DFT results

- triclinic CoNiSc$_{10}$ in P$\bar{1}$: r2SCAN calculated E$_{gap}$ 0.0 eV
- tetragonal Ni$_{3}$WZn$_{2}$ in P4/mmm: AM05 density of states within about 0.2 eV of the Fermi energy 0.562 states/eV per atom
- monoclinic AsIn$_{5}$Sb$_{4}$ in Cm: SG4 calculated HOMO-LUMO gap 0.016 eV
- monoclinic CdS$_{8}$Zn$_{7}$ in Pm: DD-PBE0 calculated largest E$_{g}$ near the Fermi energy 3.301 eV, calculated HOMO-LUMO gap 3.301 eV
- monoclinic Ge$_{4}$La$_{3}$Pd$_{4}$ in C2/m, Bi-for-Ge substitution (5-fold site), 1 in 12: SCAN+rVV10 (remark: doubtful: it includes the strain energy of another functional's geometry) energy of substitution 0.8 eV
- trirutile Bi$_{2}$MgO$_{6}$, N-for-O substitution (site 1 of 2), 1 in 24: SevenNet-l3i5 (machine-learned potential) energy of substitution 4.4 eV
- monoclinic AlGaNSb in Cc, neutral missing N atom, 40-atom cell, from the pure elements: PBEsol energy of formation 1.9 eV
- Ga4AsSb3 in Cm, neutral Ga vacancy (site 4 of 6), 32-atom cell, from the pure elements: r2SCAN+D3(BJ)-ATM energy of formation 2.5 eV
- tetragonal AgBr$_{3}$Rb in I4/m, neutral O at an interstitial site, 30-atom cell, from the pure elements: PBEsol energy of formation 0.7 eV
- In6N4PAs in P3m1, C substituting for N (site 3 of 4), 1 in 12: LDA (remark: doubtful) M$_{tot}$ per cell 0.000 μ_B, largest atomic spin magnetic moment 0.000 μ_B
- tetragonal Cu$_{4}$Ni in I4/mmm, neutral missing Cu atom (next to 8 Cu and 4 Ni), 25-atom cell, Ni-rich: r2SCAN energy of formation 1.5 eV
- tetragonal NbO$_{4}$Sr$_{2}$ in I4/mmm, In-for-Nb substitution, 1 in 5: PBEsol energy of substitution 2.3 eV
- C$_{3}$Hf$_{4}$N, slab model of the (110) surface, about 11 Å thick ({100} on the underlying cubic axes): rev-vdW-DF2 density of states within about 0.2 eV of the Fermi energy 0.164 states/eV per atom
- monoclinic Ag$_{4}$Ga$_{5}$Zn$_{2}$ in C2/m: PET-OMAD-S (machine-learned potential) lowest ω$_{opt}$(Γ) (< 0 if imaginary) 41.99 cm⁻¹
- WTe$_{2}$ (tungsten(IV) telluride), Sb-for-Te substitution in a sheet, 1 in 24: PBEsol (remark: doubtful) work function φ 4.8 eV
- Ca2Au2PSb in P3m1: SCAN+rVV10 (remark: doubtful) density of states within about 0.4 eV of the Fermi energy 0.233 states/eV per atom